First-principles data

At the RPBE//rev-vdW-DF2 level, CH2CH(a) → C2H2(a) + H(a) on the Rh(100) facet shows an activation barrier from the adsorbed reactant of 0.12 eV.